When the gas-phase reaction SnCl4(SMe2) → SnCl4 + Me2S is calculated with a collision-limit estimate on CCSD(T)//PBE0-D3(BJ) (remark: not checked against measurements; at the collision or kT/h limit), the log10 of the upper limit to the high-pressure-limit rate constant (s⁻¹) at 200 °C is 13.0 and the log10 of the upper limit to the high-pressure-limit rate constant (s⁻¹) at 300 °C is 13.1. We ran a collision-limit estimate on CCSD(T)//PBE0-D3(BJ) on the gas-phase reaction TiEtCl3 → TiCl3 + Et (remark: not checked against measurements) and found that its log10 of the upper limit to the high-pressure-limit rate constant (s⁻¹) at 200 °C is -5.0, its log10 of the upper limit to the high-pressure-limit rate constant (s⁻¹) at 300 °C is -0.9 and its log10 of the upper limit to the high-pressure-limit rate constant (s⁻¹) at 400 °C is 2.1. We ran a collision-limit estimate on ωB97M(2)//PBE0-D3(BJ) on the gas-phase reaction P(NHtBu)3 → P(NHtBu)2 + NHtBu (remark: not checked against measurements) and found that its log10 of the upper limit to the high-pressure-limit rate constant (s⁻¹) at 200 °C is -13.6, its log10 of the upper limit to the high-pressure-limit rate constant (s⁻¹) at 300 °C is -7.4 and its log10 of the upper limit to the high-pressure-limit rate constant (s⁻¹) at 400 °C is -3.1. When the gas-phase reaction GeH2Br2 → GeH2Br + Br is calculated with a collision-limit estimate on ωB97M(2)//PBE0-D3(BJ) (remark: not checked against measurements), the log10 of the upper limit to the high-pressure-limit rate constant (s⁻¹) at 200 °C is -20.2, the log10 of the upper limit to the high-pressure-limit rate constant (s⁻¹) at 300 °C is -13.8 and the log10 of the upper limit to the high-pressure-limit rate constant (s⁻¹) at 400 °C is -9.2.